compound	space group	theory	remark	energy relative to the P2/c order [meV/atom]
HgIn4Te3	No. 65	DFT (PBEsol)	doubtful	7.331